compound & symmetry & method & remark & result \\
\hline
K$_3$BAs$_2$ & #15 & HSE06 with spin–orbit coupling & - & intrinsic Seebeck coefficient along the direction of highest electrical conductivity at 900 K -746 μV K⁻¹; intrinsic thermopower along the second most conductive direction at 900 K -588 μV K⁻¹ \\
AgCu$_2$SbS$_4$ & #121 & HSE06 with spin–orbit coupling & - & thermopower S (undoped, T = 600 K) -341 μV K⁻¹; thermopower S (undoped, T = 900 K) -180 μV K⁻¹ \\
CdZn$_3$O$_4$ (cadmium zinc oxide) & #156 & r²SCAN with spin–orbit coupling & The undoped crystal's own electrons and holes change the coefficient by 10 μV/K or more up to 10¹⁸ per cm³ at 600 K and up to 10¹⁹ at 900 K, and the second set's often at heavier doping and lower temperature too. Those values, of which some even have their sign reversed, hang on the gap, and on giving electrons and holes the same relaxation time. r2SCAN usually makes a gap too narrow. HSE06 gives these bands a gap of 1.70 eV & thermopower S (undoped, T = 300 K) -849 μV K⁻¹ \\
SrPt$_4$P$_6$ (strontium platinum phosphide) & #15 & HSE06 with spin–orbit coupling & - & intrinsic thermopower along the second most conductive direction at 900 K -6 μV K⁻¹; Seebeck coefficient S of the undoped material at 900 K along the principal axis of lowest conductivity -11 μV K⁻¹ \\
SnGeTe2 & Pnma & r²SCAN with spin–orbit coupling & The undoped crystal's own electrons and holes change the coefficient by 10 μV/K or more up to 10¹⁸ per cm³ at 300 K, up to 10¹⁹ at 600 K and up to 10²⁰ at 900 K, and the second set's often at heavier doping and lower temperature too. Those values, of which some even have their sign reversed, hang on the gap, and on giving electrons and holes the same relaxation time. r2SCAN usually makes a gap too narrow. HSE06 gives these bands a gap of 0.47 eV & undoped thermopower at room temperature with ∇T along a 308 μV K⁻¹; undoped thermopower at 600 K with ∇T along a 131 μV K⁻¹; undoped thermopower at 900 K with ∇T along a 56 μV K⁻¹ \\
ZrSiTe (zirconium silicon telluride) & #129 & HSE06 with spin–orbit coupling & - & undoped thermopower at 600 K with ∇T along a -8 μV K⁻¹ \\
CdZn$_4$Te$_5$ (cadmium zinc telluride) & #156 & r²SCAN with spin–orbit coupling & - & thermopower S (undoped, T = 600 K) -616 μV K⁻¹; thermopower S (undoped, T = 900 K) -444 μV K⁻¹ \\
ZrS3 & Cmcm & r²SCAN with spin–orbit coupling & The undoped crystal's own electrons and holes change the coefficient by 10 μV/K or more up to 10¹⁸ per cm³ at 900 K, and the second set's often at heavier doping and lower temperature too. Those values hang on the gap, and on giving electrons and holes the same relaxation time. r2SCAN usually makes a gap too narrow. HSE06 gives these bands a gap of 1.82 eV & undoped thermopower at 600 K with ∇T along a -564 μV K⁻¹; intrinsic Seebeck coefficient along the b axis at 600 K -837 μV K⁻¹; intrinsic S$_{cc}$(600 K) -469 μV K⁻¹ \\
SrYCuTe2S & Cmcm & HSE06 with spin–orbit coupling & - & undoped thermopower at 900 K with ∇T along a 9 μV K⁻¹ \\
BiCuSCl2 & Cmcm & HSE06 with spin–orbit coupling & - & intrinsic S$_{cc}$(600 K) 188 μV K⁻¹ \\
AuSb$_2$S$_2$ & #11 & HSE06 with spin–orbit coupling & - & thermopower S (undoped, T = 600 K) 4 μV K⁻¹ \\
hexagonal GST-124 & #166 & r²SCAN with spin–orbit coupling & The undoped crystal's own electrons and holes change the coefficient by 10 μV/K or more up to 10¹⁸ per cm³ at 300 K, up to 10¹⁹ at 600 K and up to 10²⁰ at 900 K, and the second set's often at heavier doping and lower temperature too. Those values hang on the gap, and on giving electrons and holes the same relaxation time. r2SCAN usually makes a gap too narrow. HSE06 gives these bands a gap of 0.21 eV & undoped thermopower at 600 K with ∇T along a 33 μV K⁻¹; undoped thermopower at 900 K with ∇T along a 18 μV K⁻¹ \\
Sb2TeSe2 & R3m & r²SCAN with spin–orbit coupling & The undoped crystal's own electrons and holes change the coefficient by 10 μV/K or more up to 10¹⁹ per cm³ at 600 K and up to 10²⁰ at 900 K, and the second set's often at heavier doping and lower temperature too. Those values hang on the gap, and on giving electrons and holes the same relaxation time. r2SCAN usually makes a gap too narrow. HSE06 gives these bands a gap of 0.32 eV & undoped thermopower at 900 K with ∇T along a 9 μV K⁻¹ \\
Cs2LiVS4 & Fddd & r²SCAN with spin–orbit coupling & - & undoped thermopower at 900 K with ∇T along a -196 μV K⁻¹ \\
CaIrIn4 & Pmma & r²SCAN with spin–orbit coupling & The undoped crystal's own electrons and holes change the coefficient by 10 μV/K or more up to 10²¹ per cm³ at 300 K, up to 10²¹ at 600 K and up to 10²¹ at 900 K, and the second set's often at heavier doping and lower temperature too. Those values hang on the overlap, and on giving electrons and holes the same relaxation time. HSE06 gives these bands no gap & undoped thermopower at room temperature with ∇T along a 0 μV K⁻¹; undoped thermopower at 600 K with ∇T along a 5 μV K⁻¹; undoped thermopower at 900 K with ∇T along a 9 μV K⁻¹; intrinsic Seebeck coefficient along the b axis at room temperature 2 μV K⁻¹; intrinsic Seebeck coefficient along the b axis at 600 K 3 μV K⁻¹; intrinsic Seebeck coefficient along the b axis at 900 K 5 μV K⁻¹ \\
GeIr2Se5 & P2/m & HSE06 with spin–orbit coupling & - & intrinsic Seebeck coefficient along the direction of highest electrical conductivity at 600 K -470 μV K⁻¹; intrinsic thermopower along the second most conductive direction at 600 K -495 μV K⁻¹; Seebeck coefficient S of the undoped material at 600 K along the principal axis of lowest conductivity 1066 μV K⁻¹ \\
YInS2 & R3m & r²SCAN with spin–orbit coupling & - & undoped thermopower at 600 K with ∇T along a -9 μV K⁻¹ \\
BiSnBS4 & P21 & HSE06 with spin–orbit coupling & - & intrinsic thermopower along the second most conductive direction at 900 K -454 μV K⁻¹ \\
Bi$_2$MgS$_4$ (bismuth magnesium sulfide) & #12 & HSE06 with spin–orbit coupling & - & intrinsic thermopower along the second most conductive direction at 900 K -63 μV K⁻¹; Seebeck coefficient S of the undoped material at 900 K along the principal axis of lowest conductivity 55 μV K⁻¹ \\
ScInS$_2$ (scandium indium sulfide) & #166 & r²SCAN with spin–orbit coupling & The undoped crystal's own electrons and holes change the coefficient by 10 μV/K or more up to 10¹⁸ per cm³ at 600 K and up to 10¹⁹ at 900 K, and the second set's often at heavier doping and lower temperature too. Those values hang on the gap, and on giving electrons and holes the same relaxation time. r2SCAN usually makes a gap too narrow. HSE06 gives these bands a gap of 0.82 eV & undoped thermopower at room temperature with ∇T along a 15 μV K⁻¹ \\
W$_7$MoSe$_{16}$ (tungsten molybdenum selenide) & #187 & HSE06 with spin–orbit coupling & - & thermopower S (undoped, T = 600 K) -41 μV K⁻¹; thermopower S (undoped, T = 900 K) -46 μV K⁻¹ \\
Bi$_4$GeSe$_7$ & #164 & r²SCAN with spin–orbit coupling & The undoped crystal's own electrons and holes change the coefficient by 10 μV/K or more up to 10¹⁸ per cm³ at 300 K, up to 10¹⁹ at 600 K and up to 10²⁰ at 900 K, and the second set's often at heavier doping and lower temperature too. Those values, of which some even have their sign reversed, hang on the gap, and on giving electrons and holes the same relaxation time. r2SCAN usually makes a gap too narrow. HSE06 gives these bands a gap of 0.23 eV & thermopower S (undoped, T = 600 K) -45 μV K⁻¹; thermopower S (undoped, T = 900 K) -43 μV K⁻¹ \\
ScB$_2$C$_2$ & #55 & r²SCAN with spin–orbit coupling & The undoped crystal's own electrons and holes change the coefficient by 10 μV/K or more up to 10²¹ per cm³ at 300 K, up to 10²¹ at 600 K and up to 10²¹ at 900 K, and the second set's often at heavier doping and lower temperature too. Those values, of which some even have their sign reversed, hang on the overlap, and on giving electrons and holes the same relaxation time. r2SCAN can close a real gap & undoped thermopower at 600 K with ∇T along a 0 μV K⁻¹; undoped thermopower at 900 K with ∇T along a 1 μV K⁻¹; intrinsic Seebeck coefficient along the b axis at 900 K -6 μV K⁻¹ \\
NiN$_2$Se$_2$ & #12 & HSE06 with spin–orbit coupling & - & thermopower S (undoped, T = 300 K) 64 μV K⁻¹ \\
W$_2$Se$_3$S & #187 & r²SCAN with spin–orbit coupling & The undoped crystal's own electrons and holes change the coefficient by 10 μV/K or more up to 10¹⁸ per cm³ at 600 K and up to 10¹⁹ at 900 K, and the second set's often at heavier doping and lower temperature too. Those values, of which some even have their sign reversed, hang on the gap, and on giving electrons and holes the same relaxation time. r2SCAN usually makes a gap too narrow. HSE06 gives these bands a gap of 0.77 eV & intrinsic S$_{cc}$(300 K) 1096 μV K⁻¹; intrinsic S$_{cc}$(600 K) 698 μV K⁻¹; intrinsic S$_{cc}$(900 K) 552 μV K⁻¹ \\
AgSbTeO$_6$ & #163 & r²SCAN with spin–orbit coupling & The undoped crystal's own electrons and holes change the coefficient by 10 μV/K or more up to 10¹⁸ per cm³ at 600 K and up to 10²⁰ at 900 K, and the second set's often at heavier doping and lower temperature too. Those values, of which some even have their sign reversed, hang on the gap, and on giving electrons and holes the same relaxation time. r2SCAN usually makes a gap too narrow. HSE06 gives these bands a gap of 1.85 eV & intrinsic S$_{cc}$(900 K) -172 μV K⁻¹ \\
Ti2Pt2GaSb & I-42d & HSE06 with spin–orbit coupling & - & undoped thermopower at 600 K with ∇T along a -138 μV K⁻¹; undoped thermopower at 900 K with ∇T along a -157 μV K⁻¹; intrinsic S$_{cc}$(900 K) 106 μV K⁻¹ \\
SrGaSbO & #186 & r²SCAN with spin–orbit coupling & - & thermopower S (undoped, T = 600 K) 28 μV K⁻¹ \\
BaAu$_2$SnSe$_3$S & #1 & HSE06 with spin–orbit coupling & - & thermopower S (undoped, T = 600 K) -19 μV K⁻¹ \\
Ca$_3$PbH$_2$ (calcium lead hydride) & #63 & r²SCAN with spin–orbit coupling & The undoped crystal's own electrons and holes change the coefficient by 10 μV/K or more up to 10¹⁸ per cm³ at 300 K, up to 10¹⁹ at 600 K and up to 10¹⁹ at 900 K, and the second set's often at heavier doping and lower temperature too. Those values hang on the gap, and on giving electrons and holes the same relaxation time. r2SCAN usually makes a gap too narrow. HSE06 gives these bands a gap of 0.26 eV & thermopower S (undoped, T = 600 K) -78 μV K⁻¹ \\
alpha-silver orthovanadate & - & r²SCAN with spin–orbit coupling & The undoped crystal's own electrons and holes change the coefficient by 10 μV/K or more up to 10¹⁸ per cm³ at 900 K, and the second set's often at heavier doping and lower temperature too. Those values hang on the gap, and on giving electrons and holes the same relaxation time. r2SCAN usually makes a gap too narrow. HSE06 gives these bands a gap of 2.03 eV & intrinsic Seebeck coefficient along the direction of highest electrical conductivity at 900 K -23 μV K⁻¹; Seebeck coefficient S of the undoped material at 600 K along the principal axis of lowest conductivity 21 μV K⁻¹ \\
Ti$_2$FeNiSb$_2$ (titanium iron nickel antimonide) & #160 & HSE06 with spin–orbit coupling & - & undoped thermopower at 900 K with ∇T along a 210 μV K⁻¹; intrinsic S$_{cc}$(900 K) 305 μV K⁻¹ \\